Computed values

PBEsol gives randomly placed Li vacancies in LiAl [Fd-3m] (6.2 per 100 lattice sites, or 12% of the Li sites) a closest Li···Li contact of 2.70 Å, a shortest Li–Al distance of 2.63 Å and a closest Al···Al contact of 2.63 Å.
PBEsol predicts that antisite disorder in Al3Li [Pm-3m] (long-range order parameter 0.74, where 1 is ordered and 0 random) has a closest Li···Li contact of 2.77 Å, a shortest Li–Al distance of 2.78 Å and a closest Al···Al contact of 2.75 Å.